{"formula": "Al₂Ag₆Ca₃Sr", "sg": "No. 160", "xc": "PET-MAD-S 1.6 (machine-learned potential)", "minimum optical phonon frequency ω_min at the Γ point (imaginary modes negative) [cm⁻¹]": 55.18}
{"formula": "BaCu2", "sg": "P6/mmm", "case": "on the lattice of BaAu2", "xc": "r2SCAN", "minimum optical phonon frequency ω_min at the Γ point (imaginary modes negative) [cm⁻¹]": 37.04}
{"formula": "AlCuS₂", "sg": "No. 115", "xc": "r2SCAN", "minimum optical phonon frequency ω_min at the Γ point (imaginary modes negative) [cm⁻¹]": 104.2, "lattice thermal conductivity at 300 K, averaged over x, y and z [W/m-K]": 10.97, "lattice thermal conductivity perpendicular to the c axis at 300 K [W/m-K]": 12.24, "c-axis phonon thermal conductivity κph at T = 300 K [W/m-K]": 8.436, "orientation-averaged phonon thermal conductivity at 300 K for isotopically pure material [W/m-K]": 11.04}
{"formula": "PbSn₂Si", "sg": "No. 156", "xc": "PBEsol", "minimum optical phonon frequency ω_min at the Γ point (imaginary modes negative) [cm⁻¹]": 20.48}
{"formula": "Na₂RbAs", "sg": "No. 166", "xc": "PBEsol", "minimum optical phonon frequency ω_min at the Γ point (imaginary modes negative) [cm⁻¹]": 39.23}
{"formula": "IrRuSrSi₂", "sg": "No. 119", "xc": "PBEsol", "minimum optical phonon frequency ω_min at the Γ point (imaginary modes negative) [cm⁻¹]": 133.9, "ab-plane electron-phonon resistivity at 300 K [micro-ohm cm]": 24.24, "phonon contribution to the c-axis resistivity at 300 K [micro-ohm cm]": 13.14, "dimensionless electron–phonon coupling λel-ph": 0.273, "electron mean free path at 300 K [nm]": 8.910}
{"formula": "body-centered tetragonal ZnO", "xc": "PBEsol", "minimum optical phonon frequency ω_min at the Γ point (imaginary modes negative) [cm⁻¹]": 48.05}
{"formula": "orthorhombic GaLaO₃", "sg": "No. 62", "case": "applied [001]–[010] shear of +3%", "xc": "PET-MAD-S 1.6 (machine-learned potential)", "minimum optical phonon frequency ω_min at the Γ point (imaginary modes negative) [cm⁻¹]": 54.88}
{"formula": "ZnNa₃F₆", "sg": "No. 12", "xc": "r2SCAN", "minimum optical phonon frequency ω_min at the Γ point (imaginary modes negative) [cm⁻¹]": 62.44}
{"formula": "Al₂In₂As₃Sb", "sg": "No. 8", "xc": "PBEsol", "minimum optical phonon frequency ω_min at the Γ point (imaginary modes negative) [cm⁻¹]": 42.16}
{"formula": "cubic perovskite MoBaO₃", "case": "-1% uniaxial deformation along [111]", "xc": "HSE06", "minimum optical phonon frequency ω_min at the Γ point (imaginary modes negative) [cm⁻¹]": 142.2}
{"formula": "Zn₅Hg₂MgSe₈", "sg": "No. 156", "xc": "PBEsol", "minimum optical phonon frequency ω_min at the Γ point (imaginary modes negative) [cm⁻¹]": 17.14, "lattice thermal conductivity at 300 K, averaged over x, y and z [W/m-K]": 2.107, "lattice thermal conductivity perpendicular to the c axis at 300 K [W/m-K]": 2.671, "c-axis phonon thermal conductivity κph at T = 300 K [W/m-K]": 0.981, "orientation-averaged phonon thermal conductivity at 300 K for isotopically pure material [W/m-K]": 2.170}